When Ba$_2$NiPdO$_6$ [P$\bar{3}$m1] is calculated with PBEsol+U (remark: doubtful: the cell and its end members may not have kept one structure), the excess enthalpy over a mechanical mixture of P63/mmc BaNiO$_3$ and P63/mmc BaPdO$_3$ is -1.651 meV atom⁻¹.